Task: estimate the LDA on r2SCAN+rVV10 geometries result for a Pca2_1 HfO<sub>2</sub> (100) slab in vacuum (6 cation layers) (polar axis c, bare 1×2 supercell (51 Å²), 1 La_Hf and 1 F_O in the second cation layer) (remark: not checked against measurements).
Answer: solution energy (taking up hexagonal La2O3 and HF and giving off monoclinic HfO2 and H2O) -0.672 eV per La and change on doping in the vacuum-level step (face near the dopants minus far face) -0.30 eV

Q: What does one-shot HSE06 on r2SCAN+rVV10 orbitals and geometries give for a Pca2_1 Hf<sub>0.5</sub>Zr<sub>0.5</sub>O<sub>2</sub> (010) slab in vacuum (6 cation layers) (c-axis polar, Hf and Zr planes alternating, 2×1 supercell, no adsorbates, 2 La replacing Hf plus 1 O vacancy per 53 Å² cell, dopants in the mid-film layers) (remark: not checked against measurements; the doped film is only metastable)?
A: The solution energy (taking up hexagonal La2O3 and giving off monoclinic HfO2) is 0.027 eV per La.